First-principles data

the product complex of the gas-phase oxygen transfer IrCp + N2O → IrOCp + N2, triplet by PBE0-D3(BJ)//ωB97X-D3(BJ) (remark: not checked against measurements; strong spin-orbit coupling is left out) => enthalpy at 298 K with respect to the infinitely separated reactants -347.3 kJ/mol
post-reaction complex of the ligand exchange Al(C₂H₅)₃ + SiCl(CH₃)₃ → Al(C₂H₅)₂Cl + Si(CH₂CH₃)(CH₃)₃ in the gas phase, singlet by ωB97M-V//ωB97X-D3(BJ) (remark: not checked against measurements) => enthalpy at 298 K with respect to the infinitely separated reactants -97.0 kJ/mol
reactant complex (RC) for the insertion reaction RuF₅ + SiF₂ → Ru(SiF₃)F₄ in the gas phase, quartet by r²SCAN-D4//ωB97X-D3(BJ) (remark: not checked against measurements) => enthalpy at 298 K with respect to the infinitely separated reactants -145.6 kJ/mol
reactant complex of the gas-phase reaction MoO2(acac)2 + SiH(NH2)3 → MoH(O)2(acac) + Si(NH2)3(OC(CH3)(CHC(O)(CH3))), singlet; second reactant: a molecular model of a hydride on nitride; surface modeled: silicon nitride; acac: acetylacetonate by ωB97M-V//ωB97X-D3(BJ) (remark: not checked against measurements) => enthalpy at 298 K with respect to the infinitely separated reactants -31.1 kJ/mol
post-reaction complex of the ligand exchange RhCl₃ + In(CH₃)₃ → Rh(CH₃)Cl₂ + In(CH₃)₂Cl in the gas phase, singlet by r²SCAN-D4//ωB97X-D3(BJ) (remark: not checked against measurements; a ground state's spin is unsure) => enthalpy at 298 K with respect to the infinitely separated reactants -311.4 kJ/mol
reactant complex of the gas-phase abstraction MoH2Cp2 + F → MoHCp2 + HF, doublet by PW6B95-D3(BJ)//ωB97X-D3(BJ) (remark: not checked against measurements) => enthalpy at 298 K with respect to the infinitely separated reactants -236.8 kJ/mol
the product complex of the gas-phase protolysis Rh(EtCp)(CO)2 + CH3SH → Rh(CH3S)(CO)2 + EtCpH, singlet; EtCpH: 1-ethylcyclopentadiene by PW6B95-D3(BJ)//ωB97X-D3(BJ) (remark: not checked against measurements) => enthalpy at 298 K with respect to the infinitely separated reactants 15.1 kJ/mol
product-complex minimum on the gas-phase potential energy surface for the protolysis Hf(CH₃O)₄ + HBr → Hf(CH₃O)₃Br + CH₃OH, singlet by PBE0-D3(BJ)//ωB97X-D3(BJ) (remark: not checked against measurements) => enthalpy at 298 K with respect to the infinitely separated reactants -97.8 kJ/mol
an intermediate of the gas-phase oxidative addition W(CO)5 + PH3 → WH(PH2)(CO)5, singlet, with both the old and the new bonds by r²SCAN-D4//ωB97X-D3(BJ) (remark: not checked against measurements) => enthalpy at 298 K with respect to the infinitely separated reactants -73.1 kJ/mol
pre-reaction complex of the gas-phase ligand exchange MoI₄ + SiH₂Cl₂ → MoHI₃ + SiHCl₂I, triplet by ωB97M-V//ωB97X-D3(BJ) (remark: not checked against measurements) => enthalpy at 298 K with respect to the infinitely separated reactants -10.7 kJ/mol
intermediate of the gas-phase abstraction MoO2Cl2 + GeH3 → MoO2Cl + GeH3Cl, doublet, with both the old and the new bonds by PBE0-D3(BJ)//ωB97X-D3(BJ) (remark: not checked against measurements) => enthalpy at 298 K with respect to the infinitely separated reactants -63.4 kJ/mol
the reactant complex of the gas-phase protolysis MoO2F2 + CH3CH(CH3)OH → MoO2(CH3CH(CH3)O)F + HF, singlet by PW6B95-D3(BJ)//ωB97X-D3(BJ) (remark: not checked against measurements) => enthalpy at 298 K with respect to the infinitely separated reactants -64.5 kJ/mol
the product complex of the gas-phase silylation NbH3Cp2 + SiH4 → NbH3(SiH3)Cp + CpH, singlet by PW6B95-D3(BJ)//ωB97X-D3(BJ) (remark: not checked against measurements) => enthalpy at 298 K with respect to the infinitely separated reactants 53.4 kJ/mol
prereaction complex for gas-phase formation of Co(OOH)Cl and HCl from CoCl₂ and H₂O₂ by protonolysis, quartet by PW6B95-D3(BJ)//ωB97X-D3(BJ) (remark: not checked against measurements) => enthalpy at 298 K with respect to the infinitely separated reactants -70.0 kJ/mol
reactant complex of the gas-phase protolysis Sc(Me-amd)Cp2 + N2H4 → Sc(Me-amd)(NH2NH)Cp + CpH, singlet; Me-amd: N,N'-dimethylacetamidinate by r²SCAN-D4//ωB97X-D3(BJ) (remark: not checked against measurements) => enthalpy at 298 K with respect to the infinitely separated reactants -41.3 kJ/mol
post-reaction complex of the ligand exchange TaH₃I₂ + AlH₃ → TaH₄I + AlH₂I in the gas phase, singlet by r²SCAN-D4//ωB97X-D3(BJ) (remark: not checked against measurements) => enthalpy at 298 K with respect to the infinitely separated reactants -153.4 kJ/mol